EAM (force field) run on NiAl3 in Pmmm, -1.6% biaxial strain in the (010) plane finished: mean atomic volume = 13.7 Å³/atom
r2SCAN run on Mn6FeAlO2 in Fm-3m finished: C44 = 81.53 GPa, maximum atom-resolved spin moment = 3.378 Bohr magnetons, Poisson's ratio νH in the Hill approximation = 0.208, polycrystalline longitudinal sound velocity = 5.637 km/s, polycrystalline shear wave velocity = 3.423 km/s, Debye temperature ΘD from the average sound velocity = 485.4 K
r2SCAN run on Ag4Sr in I4/mmm, +0.8% biaxial strain in the (100) plane finished: mean atomic volume = 23.3 Å³/atom
vdW-DF-cx run on GeSiO4 in Fdd2, +3% uniaxial strain along [001], other dimensions held finished: directionally averaged hole effective mass (harmonic mean) = 2.304 m_0, energy difference ΔE with respect to the unstrained lattice = 4.959 meV atom⁻¹, applied uniaxial stress (σ > 0 for tension) = 3.519 GPa
rev-vdW-DF2 run on InAg7 in Fmmm (remark: doubtful: it includes the strain energy of another functional's geometry) finished: formation energy = -0.03 eV/atom
rVV10 run on Sc2Pb2S3Po2 in P-3m1 finished: C44 = 7.22 GPa, Poisson's ratio νH in the Hill approximation = 0.375
HSE06 run on InFe2Ti in P4/mmm, spins up-down-up-down (remark: doubtful: it includes the strain energy of another functional's geometry) finished: relative energy ΔE (FM start = 0) = 261.9 meV per Fe atom
HSE06 run on PbHgZn2Se4 in P3m1 finished: calculated energy gap = 1.51 eV
PBEsol run on Ca3SeTe2 in P-3m1, on the lattice of Ca3STe2 finished: C13 = 37.07 GPa, C33 = 80.09 GPa, C44 = 41.32 GPa, Poisson's ratio νH in the Hill approximation = 0.252, polycrystalline longitudinal sound velocity = 4.526 km/s, polycrystalline shear wave velocity = 2.608 km/s
r2SCAN run on L12 Pd3La finished: average DOS within approximately ±0.4 eV of the Fermi level = 0.247 states/eV per atom
HSE06 run on Ga3Al3N4As2 in P3m1 finished: calculated energy gap = 0.00 eV
GAM run on Ba2OTe in P4/nmm finished: directionally averaged hole effective mass (harmonic mean) = 0.749 m_0, median energy of optical excitations = 4.851 eV